Calculated properties

a Si dangling bond (backed by two Si and one O) near the interface of HfSiO4 on Si(001), 0.7 Å into the Si from interface 1, the upper (001) face of Si against HfSiO4, total charge 0, reaction: Si• + HF → Si-F + H | HISS (remark: one path at one site in one model; the released atom ends up bonded, not free; not checked against measurements) | E_IS relative to neutral DB + HF(g) -0.16 eV | transition-state energy, E_TS, with the bare neutral dangling bond and HF in the gas phase as the energy zero 1.01 eV | final-state energy relative to the isolated neutral dangling bond and gas-phase HF -1.05 eV